Computed values

Formula	Symmetry	System	Method	Remark	Result
GeAsSe	Pnna	interstitial Ru	HSE06	the guest may have taken a host atom's site	Ru–Ge nearest-neighbour bond length for charge -2 2.32 Å
diamond-cubic Ge	Fd-3m	Ru on Ge's site	HSE06	-	Ru–Ge nearest-neighbour bond length for charge 0 2.38 Å; ruthenium displacement from the lattice site in the 0 charge state 0.08 Å; Ru–Ge nearest-neighbour bond length for charge -1 2.35 Å; ruthenium displacement from the lattice site in the -1 charge state 0.10 Å